First-principles data

With a collision-limit estimate on CCSD(T)//PBE0-D3(BJ) with Lindemann falloff, we obtain for the gas-phase reaction CH3CH2NHCH3 → CH3NHCH2 + CH3 (remark: not checked against measurements) a decadic logarithm of the maximum rate coefficient in s⁻¹ at 300 °C in 100 Pa of N2 of -12.1.
Calculations on P-doped SiGe (F-43m, 8.7×10²⁰ cm⁻³, 3.7% of Ge sites substituted) (ordered alloy supercell, periodic charge-neutral doping, pristine r2SCAN lattice constants, SOC not included) with LAK on r²SCAN geometries (remark: the same calculation in HSE06 missed its lab check) yield a computed change in Eg with doping (host-like valence edge to host-like conduction edge) of -0.018 eV.
With ωB97M-V//ωB97X-D3(BJ), we obtain for gaseous RuH2(PF3)3 (name: dihydridotris(trifluorophosphine)ruthenium) a ruthenium 4d content of the orbital vacated by vertical electron removal of 91 % and a root-mean-square radius of the orbital emptied on vertical ionisation of 1.2 angstrom.
Calculations on the gas-phase reaction SnF2(OH)2 → SnF(OH)2 + F with a collision-limit estimate on CCSD(T)//PBE0-D3(BJ) (remark: not checked against measurements) yield a common logarithm of an upper bound on the high-pressure-limit rate constant in s⁻¹ at 200 °C of -34.2, a common logarithm of an upper bound on the high-pressure-limit rate constant in s⁻¹ at 300 °C of -25.3 and a common logarithm of an upper bound on the high-pressure-limit rate constant in s⁻¹ at 400 °C of -19.0.
With r²SCAN+rVV10, we obtain for the 180° (010) wall between ferroelectric domains of Pca21 orthorhombic HfO2 (with the tetragonal pattern reversed and the polar layers in register, which is locally Pbca, strained across the polar axis by -1.5% along a and 0% along b) a Hf mean bond length (domain interior) of 2.136 angstrom, a mean bond length of Hf at the wall of 2.134 angstrom and an average Hf bond length in the activated state for wall propagation of 2.124 angstrom.
With scalar-relativistic PBE0, we obtain for an isolated pair of neutral Hg and Pb atoms (lowest electronic state found, head-on collision, by centre-of-mass energy) (remark: not checked against measurements; lacks spin-orbit coupling, which matters here) a distance of closest approach at 1 eV of 2.291 angstrom, a distance of closest approach at 3 eV of 2.116 angstrom, a distance of closest approach at 10 eV of 1.869 angstrom, a distance of closest approach at 30 eV of 1.618 angstrom and a distance of closest approach at 100 eV of 1.336 angstrom.
With PBEsol on r²SCAN+rVV10 geometries, we obtain for Ca-substituted perovskite SrZrO3 (2 Ca on Sr sites per 8 formula units) (single SQS, zero stress, space group P21/m, pseudocubic axes a ≤ b ≤ c) (remark: not checked against measurements) an avg. Zr Born effective charge (BEC, aa component) of 5.90 e, an average Born effective charge of Zr along the b axis of 5.87 e, an average dynamical effective charge of zirconium in the c direction of 5.94 e, an avg. O Born effective charge (BEC, aa component) of -2.78 e, an average Born effective charge of O along the b axis of -2.78 e and an average dynamical effective charge of oxygen in the c direction of -2.82 e.
With PBEsol, we obtain for polar orthorhombic (Pca21) ZrO2 with Mn on 6.25% of the cation sites and compensating vacancies on 3.12% of the O sites (no applied stress, one quasirandom Zr30Mn2O62 supercell, single-domain homogeneous reversal by way of the T phase (P4_2/nmc)) (remark: not checked against measurements; probably an upper bound) a transition-state energy for polarization switching, relative to the initial polar state of 27.0 meV per formula unit.
Calculations on an In atom (neighbours O at 2.12, 2.12, 2.18 and 2.30 Å; nearest metal Zn at 3.00 Å; 2.17 Å from the defect) with the most spin in its sphere at an O vacancy (charge +1; the missing O was bonded to 1 In and 3 Zn; nearest metals In at 2.2 Å, Zn at 2.4 Å, Zn at 2.5 Å, Zn at 2.6 Å and Zn at 3.3 Å) in a-InZnO (In:Zn = 1:2) with LAK on r²SCAN geometries (remark: not checked against measurements; a learned potential made the glass; the structure isn't a minimum in HSE06; it may ionize in a larger cell; the isotropic part lacks core polarization; this form is never the stable one in HSE06) yield an isotropic part of the ¹¹⁵In hyperfine tensor of 3681 MHz, a ¹¹⁵In hyperfine interaction along the principal axis of weakest coupling of 3593 MHz, a principal value of A(¹¹⁵In) with the second-largest magnitude of 3602 MHz and a largest-magnitude principal value of the ¹¹⁵In hyperfine tensor of 3848 MHz.
Calculations on an In atom (bonded to 6 O at 2.04 to 2.61 Å) in amorphous InGaZnO4 (pristine, quenched model 5) with LAK on r²SCAN geometries (remark: such values missed their lab check, which had only other elements; a learned potential made the glass; the sign means little, as η is near 1) yield a QCC C_Q for In-115 of -266 MHz.
Calculations on the Σ3 (111)[1-10] symmetric tilt grain boundary in diamond-cubic C with r²SCAN (remark: from thin grains and few k-points, so it can be tenths of an eV off) yield a computed bandgap of 4.56 eV.
With harmonic transition-state theory on rev-vdW-DF2, we obtain for WCl6* + Al* -> WCl5* + AlCl* on W (110) (remark: this method missed its lab check on barriers; the saddle is mainly another motion than the bond's breaking; further bonds break past the saddle) a log10 of the reverse rate constant in s⁻¹ at 300 °C, per site at unit coverages of -20.7.
With B2GP-PLYP-D3(BJ)//ωB97X-D3(BJ), we obtain for the gas-phase dissociative electron attachment e⁻ + GeMe3(OCH2CF3) → GeMe2(OCH2CF3) + CH3⁻ (remark: not checked against measurements) a thermodynamic threshold (T = 0 K) of 3.44 eV.
With RPBE//rev-vdW-DF2, we obtain for the reaction HCl* → Cl* + H* on Si-terminated C54-TiSi2(111) precovered with 10.3 Cl per nm² (1.36 nm² cell) (remark: the surface itself rearranges; the layer rearranges into a lower form than its reference; an adsorbed state may be short-lived; the layer has a lower arrangement that the search missed; counts from the reactant's rearranged layer; may include a further rebuilding of the surface; the saddle is mainly another motion than the bond's breaking) an activation energy (Ea) relative to the adsorbed reactant state of 1.15 eV and an Ea,rev (from separately adsorbed products) of 1.25 eV.
With DD-PBE0, we obtain for oxygen interstitial defect in a-Ga-Zn-O, Ga/Zn = 5/1 (site where the 0 charge state forms a peroxide anion, each O coordinated to two Ga, at 1.93 and 1.95 Å for one O and 2.02 and 2.04 Å for the other) (remark: a learned potential made the glass; not checked against measurements, and a related check on crystals missed; a single hole may be bound too weakly; one site in one model; includes a lasting rearrangement of the glass) a U_eff of -0.54 eV.
With r²SCAN, we obtain for polar orthorhombic (Pca21) ZrO2 with Ga on 3.12% of the cation sites and F on 1.56% of the anion sites (stress-free, one quasi-random Zr31GaO63F cell, single domain, axis 1 the long one and 3 along the polarization as counted from fluorite) (remark: not checked against measurements) a stiffness tensor element c44 of 80 GPa, a stiffness tensor element c55 of 76 GPa and a stiffness tensor element c66 of 113 GPa.